Computed values

crystal  space group  system  theory  remark  result
zircon-type hafnium silicate  -  aluminum-hydrogen pair (Al(Si)–H(i)), lowest formation energy configuration for each q  HSEsol  the supercell may bias an open shell's anisotropy; not checked against measurements  strain derivative of the defect formation energy, dE_f/dε, for biaxial tension in the (001) plane, q = +1, E_F at the VBM -72 meV/%; strain sensitivity of the defect formation energy under [100] uniaxial tensile stress, signed minimum over orientations (q = +1, Fermi level at VBM) -35 meV/%; max. dE_f/dε over orientations (uniaxial stress ∥ [100], tensile ε > 0, q = +1, E_F = E_VBM) -34 meV/%
amorphous oxide with a metal composition of In:Ga:Zn = 10:1:1  -  O atom (bonded to 2 In and 1 Ga at 1.82 to 2.14 Å), defect-free quenched configuration #5  HSE06 on r2SCAN geometries  such values missed their lab check; a learned potential made the glass  ¹⁷O C_Q 3.59 MHz
ruthenium replacing one molybdenum atom 2.3 Å below the tetragonal MoSi2(110) surface terminated by molybdenum and silicon  -  -  RPBE on rescaled rev-vdW-DF2 geometries  the same calculation in rev-vdW-DF2 missed its lab check on pure metals  substitution energy of Ru for Mo relative to bulk Ru and bulk Mo 0.15 eV; E_segr from a like site at 4.6 Å depth to this site (negative if exothermic) -0.22 eV
In-Zn-O in the amorphous phase (In:Zn at. ratio 5:1)  -  O atom (bonded to 4 In; 3.08 Å from the defect) at an O vacancy holding two H (charge 0; as two H on metals; the missing O was bonded to 2 In and 1 Zn; nearest metals Zn at 2.0 Å, In at 2.2 Å, In at 2.5 Å, Zn at 2.7 Å and In at 3.5 Å)  LAK on r2SCAN geometries  such values missed their lab check; a learned potential made the glass; includes a lasting rearrangement of the glass  ¹⁷O C_Q -1.89 MHz
cleavage by aqueous H3PO4 of the Si–O bond in the PSG cluster model SiF3-OPO(OH)2  -  microsolvated by 3 extra waters, 1 mol/L etchant, associative route  ωB97M-V/C-PCM//B3LYP-D4  this method missed its lab check  Gibbs free energy barrier at 25 °C (largest rise from the reactants or any preceding minimum, including off-path minima) 44.1 kJ/mol; log10 of the per-bond transition state theory rate in s⁻¹ at 25 °C in 1 M etchant 5.1
zinc telluride  F-43m, No. 216  phosphorus-hydrogen pair (P(Te)–H(i)), charge 0, C3v symmetry, local vibrational mode: the 3rd highest of 7 found about its light atoms, 2-fold degenerate  r²SCAN  the defect has a further local mode, which wasn't calculated  ω_harm 324 1/cm; harmonic wavenumber for a supercell of 64 lattice sites with single-k-point sampling 324 1/cm; wavenumber ν̃ in the harmonic approximation for ²H on the defect's H site 306 1/cm
HfZrO4  Cmmm  interstitial Au, in the growth that favours it most, with chemical potentials relative to the elements of 0 eV for Au  r2SCAN with HSE06 band edges  a lower state may be missing; not checked against measurements  E_form at the VBM (q = +3) -1.49 eV; E_form at the VBM (q = +2) 0.33 eV; E_form at the VBM (q = +1) 2.06 eV; E_form at the VBM (q = 0) 6.09 eV; E_form at the VBM (q = -1) 9.28 eV; E_form (E_F at midgap) 4.71 eV
hafnia  -  PKA on the O sublattice, 192-atom monoclinic baddeleyite cell at 0 K, a < b < c setting, β = 99°, struck atom bound to 4 Hf, knocked approximately 3° away from [100] and 61° away from a bonded neighbour, with the O atom 2.8 Å ahead lying 1.1 Å off the initial line of flight  r2SCAN molecular dynamics  this method missed its lab check in oxides; from the kinematics of one head-on collision with a free atom  minimum incident Xe ion energy to transfer the threshold displacement energy (any surviving defect) 106 eV; E_min of electrons to transfer E_d (any surviving defect) 242 keV
α-quartz SiO2(0001) with 9.7 geminal silanols per nm²  -  reaction O-H* + SiH3(NiPr2) → O-SiH3* + HNiPr2 (first ligand exchange), 1.44 nm² cell  r2SCAN+rVV10  this method missed its lab check on barriers; the saddle covers only part of the step  surface reaction barrier from the adsorbed reactant, E_act 0.17 eV; ΔE‡ measured from the infinitely separated reactants -0.52 eV; energy barrier of the reverse surface reaction, from adsorbed products 0.45 eV; overall activation energy, largest rise from any state to a later one, with desorption included 0.37 eV
zinc-blende silicon carbide  -  carbon self-interstitial, spin-polarized, total moment 0 μB at charge state +2 and 1 μB at charge state +1  HISS  the carrier changes its orbital on the way; such barriers missed their lab check, and real ones can be far lower  activation barrier for capture of an electron at charge +2, Marcus model 0.34 eV; classical hole capture barrier at charge +1 from the configuration coordinate diagram 0.19 eV; activation barrier for capture of a hole at charge +1, Marcus model 0.16 eV
free-standing (110)-cut membrane of rutile-structured SnO2 (P42/mnm) comprising 4 cationic layers  -  1 × (one O → 2 Cl) per face, 2×1 cell, 43 Å²  PBEsol on r2SCAN+rVV10 geometries  not checked against measurements  γ_surf (mean of both faces, relative to the crystal and free HCl and H2O at 0 K) 0.4 J/m2; energy of formation from bulk rutile (P42/mnm), free HCl and free H2O at 0 K 134.1 meV per cation; total-energy change per oxygen atom of the bare film replaced by 2 Cl, with uptake of HCl and release of H2O (exothermic if negative) -1.976 eV; absolute difference in E_vac between the top and bottom surfaces 0.00 eV
a (111) superlattice of perovskite BaTiO3 and BaZrO3  -  3 and 1 cation planes in turn, stress-free, space group Cm, pseudocubic axes a ≤ b ≤ c, single domain at 0 K and fixed strain  r2SCAN+rVV10 with PBEsol's Born charges and ε∞  this method missed its lab check; functionals give different space groups; seems to include a switch that may be irreversible; the cell is polar, so this may be a frozen ferroelectric's response  k value normal to the layers between fields of ±1 MV/cm 148; P_ind at 1 MV/cm along the stacking direction, stiffer sense 7.35 μC/cm2; stored electrical energy per unit volume at 1 MV/cm normal to the layers, in the stiffer sense 3.62 J/cm³; ΔP at 1 MV/cm normal to the layers, softer sense 18.71 μC/cm2; energy density stored by a 1 MV/cm field perpendicular to the layers, in the softer (more polarizable) sense 5.32 J/cm³
the aqueous oxidation of the Ge-H bond of GeH(SiH3)2-H (a cluster model of SiGe) by H2O2 with HCl  -  3 further explicit waters, etchant at 1 mol/L, its parts already together, one-step oxidation  PBE0-D3(BJ)/SMD//B3LYP-D4  this method missed its lab check  Gibbs free energy of the reactant complex relative to the separated reactants at 25 °C 27.0 kJ/mol; Gibbs free energy of the transition state (Ge–O and H–O formation, Ge–H and O–O cleavage) relative to the separated reactants at 25 °C 107.3 kJ/mol; relative Gibbs energy of the post-reaction complex (25 °C, separated reactants as zero) -356.5 kJ/mol
reaction Ir(EtCp)(cod)* + O* → Ir(cyclo[C(CHCH3)CHCHCHCH])(cod)* + OH* on Ir(111)  -  cod: 1,5-cyclooctadiene  harmonic transition-state theory on RPBE//rev-vdW-DF2  an adsorbate's ring lies on the surface, and has nearly left its metal  log10 of the backward rate constant in site⁻¹ s⁻¹ at 300 °C and unit coverages -4.5
antiferrodistortive STO  -  platinum dopant on a titanium site, charge -1, spin 1/2, about C1 symmetry, nucleus: O with 1 Ti at 1.81 Å, 1 Pt at 2.17 Å and 3 Sr at 2.53 to 2.91 Å, 2.17 Å from the atom with the most spin  r2SCAN on HSE06 geometries  some of the distortion may be the host's own  C_Q(¹⁷O) -3.44 MHz; spin density integrated over the atom's Voronoi cell 0.111 electrons
AlMo3  Pm-3n, No. 223  rhenium diffusion via vacancies, substitutional on the Mo site, paired with V_Mo  RPBE on r2SCAN geometries  not checked against measurements; an upper bound; activation energies built on it missed their lab check  diffusion barrier along [100] 3.29 eV; upper-bound activation energy for migration in three dimensions 3.57 eV; energy of the highest solute–vacancy exchange transition state above the lowest-energy solute–vacancy pair 2.13 eV
rutile GeO2  P42/mnm  Si on Ge's site next to a vacancy of Ge, charge -2, spin 1, about C1 symmetry, nucleus: O with 3 Ge at 1.88 to 1.93 Å, 2.48 Å from the atom with the most spin  HSE  -  p-orbital spin population in the atom's PAW sphere 0.060 electrons
Nb4N3  I4/mmm  dissolved In, rich limits set by the pure elements or spontaneous vacancies, ignoring other compounds  PBEsol on r2SCAN geometries  not checked against measurements  Q_int (equilibrium, Nb-rich, from the most stable site) 6.68 eV; Q_int (equilibrium, N-rich, from the most stable site) 8.72 eV
an O vacancy holding one H in amorphous Sn-Zn oxide (Sn:Zn = 1:1)  -  charge 0, with H bonded to Sn at 1.83 Å, Sn at 2.25 Å, Sn at 2.34 Å, and 2.56 Å from the nearest O  r²SCAN  a learned potential made the glass  Q_B(H) -0.45 e
HfO2/SiO2 dielectric stack on the (001) surface of Si0.75Ge0.25 constrained in plane to the Si lattice constant  -  Si atom (bonded to 1 N at 1.84 Å, 2 Si at 2.38 to 2.49 Å and 1 Ge at 2.53 Å; bonded to the added N; 1.8 Å into the Si0.75Ge0.25 from the Si0.75Ge0.25/SiO2 interface at the channel's upper face) at N on Si's site with added H (charge 0; 3.2 Å into the Si0.75Ge0.25 from the Si0.75Ge0.25/SiO2 interface at the channel's upper face) in a stack  HSE  one small model of the interface; the alloy is an ordered stand-in  ground-state IAO charge of Si 0.27 e
the gas-phase reaction HfCp2Cl2 + Si(NH2)4 → Hf(NH2)CpCl2 + Si(NH2)3(cyclo[CHCHCHCHCH])  -  second reactant: a molecular model of an amino group; surface modeled: silicon nitride  ωB97M-V//ωB97X-D3(BJ)  not checked against measurements  molar reaction enthalpy Δ_rH at T = 298 K 120.6 kJ/mol; Gibbs free energy of reaction at 100 °C and 1 bar 100.8 kJ/mol; Gibbs free energy of reaction at 200 °C and 1 bar 95.9 kJ/mol; Gibbs free energy of reaction at 300 °C and 1 bar 91.1 kJ/mol; Gibbs free energy of reaction at 400 °C and 1 bar 86.3 kJ/mol
TaN  P-6m2  Be on N's site  PBEsol on r2SCAN geometries  not checked against measurements; may not be converged with the cell's size  E_sol(Be) vs. bulk Be and N2 6.41 eV
gas-phase protolysis Rh(cod)Cp + HBr → Rh(cod)Br + CpH  -  cod: 1,5-cyclooctadiene  ωB97X-D3(BJ)  -  reaction entropy ΔS_r (298 K, 1 bar) 39.8 J/(mol K); ZPE contribution to the enthalpy of reaction 8.8 kJ/mol
In-Ga-O in the amorphous phase (In:Ga at. ratio 1:1)  -  O atom (bonded to 3 In and 1 Ga; to 2 In and 1 Ga without the defect; 3.29 Å from the defect) at interstitial H (charge +1; as a hydroxyl; nearest metals Ga at 2.3 Å, Ga at 2.5 Å, In at 2.7 Å, In at 2.8 Å and Ga at 3.3 Å)  r²SCAN  such values missed their lab check; a learned potential made the glass; includes a lasting rearrangement of the glass  ¹⁷O C_Q 2.11 MHz; asymmetry parameter of the nuclear quadrupole interaction 0.63